DFT results

compound; symmetry; system; functional; remark; formation energy per atom [eV atom⁻¹]
ordered Ti0.5Zr0.5C; P4/mmm; -; LDA; -; -0.83
AgInSSe; Cc; -; LDA; -; -0.42
Mg6S3SeTe2; Pmm2; -; LDA; -; -1.15
AuScSe2; P3m1; -; PBEsol; -; -0.90
Ru2GeSi; Pmn21; -; PET-OMat-S (machine-learned potential); -; -0.38
AgIn3; P4/mmm; -; PBEsol; doubtful: it includes the strain energy of another functional's geometry; 0.02
Sr2Fe2OS2F2; I4/mmm; FM state; PBEsol; doubtful: it includes the strain energy of another functional's geometry; -2.05
CsRbAgInCl6; F-43m; -; PBEsol; -; -1.43